DFT results

1. SnHf2SSe5 (Cm): r²SCAN+D3(BJ) hole effective mass (harmonic mean over directions) 0.548 m₀
2. RbKC2O2 (Cmcm): mBJ (remark: doubtful) hole effective mass (harmonic mean over directions) 4.164 m₀
3. Pb4SnSe3Te2 (R3m), biaxially strained by -0.75% in the (11-20) plane: r²SCAN energy relative to the unstrained structure 1.055 meV/atom, mean biaxial stress (tension positive) -0.706 GPa
4. AgCu (P4/mmm), uniaxial strain ∥ [100]: +2%: GGA-PBEsol calculated E_gap 0.00 eV